interstitial oxygen in the asymmetric Σ75 52.2° grain boundary (3 -4 0)/(2 -11 10) of body-centred cubic molybdenum, stability rank 88 (of 142 sites, from the most stable down) by ML interatomic potential, 0.67 solute atoms per nm² of area by RPBE (remark: not checked against measurements) -> segregation energy from its most stable site in bulk Mo (negative if bound) -0.93 eV